First-principles data

compound & symmetry & system & functional & remark & result \\
\hline
Ca$_2$Au$_2$Al & C2/c & - & r2SCAN & - & formation energy -0.74 eV atom⁻¹ \\
CdSnO2 & P21/m & In substituting for Sn (site 1 of 2), 1 in 8 & r2SCAN+D3(BJ) & - & cell length a 6.052 angstrom; unit-cell edge length b 5.641 angstrom; unit cell dimension c 7.714 angstrom; average nearest-neighbor distance at the 4-coordinate dopant site 2.197 angstrom; relative change in volume per atom 0.247 % \\
KTaO$_3$ & R$\bar{3}$ & neutral Li interstitial defect, 40 atoms per supercell, pure elements as reference & HSE06 & doubtful: it includes the strain energy of another functional's geometry & E$_{form}$ 1.22 eV \\
MgSc$_2$N(11$\bar{2}$0) surface & P6$_3$/mmc & 8.0 Å thick & PBEsol & - & E$_{vac}$ − E$_F$ 3.25 eV \\
ordered Cd$_{0.2}$Hg$_{0.8}$Te & I$\bar{4}$ & - & HSE06 & - & calculated electronic gap between occupied and empty levels 0.200 eV \\
KNa$_2$P(010) surface & Pmmn & 12.8 Å thick & HSE06 & - & calculated bandgap energy 0.91 eV \\
Sr$_2$CaAg$_2$ & P4/mbm & substitutional La impurity at the Sr site, 1 out of 12 & HISS & - & electronic density of states near the Fermi level (within about 0.4 eV) 0.607 states/eV per atom \\
ordered In$_{0.125}$Al$_{0.875}$As & Pmm2 & substitutional Pb impurity at the In site, 1 out of 4 & PET-OMat-S (machine-learned potential) & - & substitution energy 1.12 eV \\